Computed values

According to LAK on r²SCAN geometries, an O atom (bonded to 3 In and 1 Zn; 3.22 Å from the defect) at interstitial H (charge +1; as a hydroxyl; nearest metals Ga at 2.5 Å, Ga at 2.5 Å, In at 2.7 Å, In at 2.7 Å and In at 3.0 Å) in melt-quenched amorphous InGaZnO4 (quench rate 3 K/ps) (remark: such values missed their lab check; a learned potential made the glass; the sign means little, as η is near 1) has a ¹⁷O quadrupole coupling C_Q (eQV_zz/h) of 2.42 MHz.